When NdRhIn5 (P4/mmm) is calculated with DFT-r2SCAN, the unscreened plasma energy of free electrons is 4.88 eV, the least unscreened plasma energy over polarisations is 4.14 eV, the lowest plasmon is 12.28 eV, the sunlight absorbed by an opaque piece is 40 %, the daylight through a 10 nm film is 17 % and the width of hyperbolic range is 0.00 eV. We ran DFT-r2SCAN on MgRu4Sn6 (I-42m, no. 121) and found that its absorption of a small sphere in water (400 to 700 nm) is 8.1 μm²/μm³ and its absorption of a small sphere in water (700 to 1350 nm) is 4.5 μm²/μm³. When C16H20Br6N6O2Re (P-1, no. 2) is calculated with r2SCAN+rVV10, the mean electron effective mass is 5.10 electron masses. When C12H24N3O12Tb (R3, no. 146) is calculated with r2SCAN+rVV10, the elastic constant (C15) is -1.0 GPa. When La3Pd2Au9 (Immm, no. 71) is calculated with DFT-r2SCAN, the interband ε2 (0.5 eV) is 84, the interband ε2 (0.75 eV) is 49, the interband ε2 (1 eV) is 37, the interband ε2 (1.25 eV) is 28, the interband ε2 (1.5 eV) is 18 and the interband ε2 (2 eV) is 14. We ran DFT-r2SCAN on ThIr2Si2 (P4/nmm, no. 129) and found that its interband ε2 (0.5 eV) is 34, its interband ε2 (0.75 eV) is 22, its interband ε2 (1 eV) is 21, its interband ε2 (1.25 eV) is 20, its interband ε2 (1.5 eV) is 19 and its interband ε2 (2 eV) is 14. When FeV3O8 (C2, no. 5) is calculated with r2SCAN+U, the field gradient Vzz (Fe) is 0.53 ×10²¹ V/m² and the field gradient's asymmetry (Fe) is 0.05. When Mg2NiGe (P63/mmc, no. 194) is calculated with DFT-r2SCAN, the electrons per atom (filled shells, Ni 3d) is 9.0, the band centre from the Fermi level (filled shells, Ni 3d) is -2.38 eV, the electrons per atom (filled shells, Ge 4s) is 1.7, the band centre from the Fermi level (filled shells, Ge 4s) is -9.41 eV, the electrons per atom (filled shells, Ge 4p) is 3.9 and the band centre from the Fermi level (filled shells, Ge 4p) is -3.68 eV.